With HSE06, we obtain for substitutional molybdenum on the indium site in InP (1 of 16 replaced) (remark: doubtful: a missing or small moment may come from starting with too little spin, or none) a net spin magnetic moment per cell of 1 μ_B and a maximum local spin moment of 0.799 μ_B.